Calculated properties

* monoclinic RbInI4O12 (space group C2, no. 5), (001) plane strained biaxially by +0.5%: DFT-r2SCAN lattice constant a 13.27 Å, lattice constant b 5.582 Å, lattice constant c 8.993 Å, density 4.791 g/cm³, mean distance to the nearest neighbour 1.885 Å, shortest distance from O to its first shell of neighbours 1.787 Å
* monoclinic Pb3SnSe4 (space group C2/m, no. 12): PBE0 calculated smallest direct gap 0.970 eV
* orthorhombic BaCeGe2 (space group Cmcm, no. 63): DFT-PBEsol density of states within about 0.2 eV of the Fermi level 2.398 states/eV per atom, spin polarisation near the Fermi level 61.34 %, largest spin moment on one atom 0.679 μB
* orthorhombic TaMoAuAl5 (space group Pmm2, no. 25), (100) plane strained biaxially by +1%: DFT-r2SCAN longest distance from Al to its first shell of neighbours 3.053 Å, strain normal to the (100) plane -0.964 %